DFT results

compound	space group	functional	remark	ΔE_mix vs. R3m WSTe and R3m WSeTe [meV per atom]
ordered WSe₀.₇₅S₀.₂₅Te	Pm, #6	HSE06	doubtful: it includes the strain energy of another functional's geometry	-0.671